Simulation summary

r2SCAN meta-GGA gives a neutral Va_N center (next to 3 Mg, 2 Nb and 1 Zr) in Mg4ZrNb3N8 in R-3m (32-atom host supercell, chemical potentials taken from the elemental phases) a ΔEf of 3.40 eV.